{"compound": "C in place of one Si atom in the top plane of the Si-terminated NbSi2(10-12) surface", "system": "C relaxes off the site", "method": "r2SCAN+rVV10 on rescaled rev-vdW-DF2 geometries", "remark": "the same calculation in rev-vdW-DF2 missed its lab check on pure metals", "substitution energy of C for Si (C referenced to gas-phase CH4 minus 2 H2, Si to solid Si) [eV]": 3.19, "solute segregation energy (zero at the corresponding site 4.1 Å deep, negative where this site is more stable) [eV]": -1.36}